Within transition-state theory on rev-vdW-DF2//r²SCAN+rVV10, the reaction O-H* + WCl5 → O-WCl4* + HCl at a full inhibitor layer of aniline (bound by aniline + OH* → C6H6N* + H2O; 4.5 per nm²) on amorphous Al2O3 with 7.2 OH per nm² (1.11 nm² cell, gas at 10 Pa) (remark: not checked against measurements; from a constrained structure, not a true saddle; one patch of a glass that a learned potential made; the final products' energy is unknown; the slab has a lower form; with estimated vibrations) is found to have a log10 of the net rate per site in s⁻¹, ignoring competing reactions (250 °C) of -27.1, a log10 of the net rate per site in s⁻¹, ignoring competing reactions (400 °C) of -21.2 and a log10 of the net rate per site in s⁻¹, ignoring competing reactions (550 °C) of -17.4.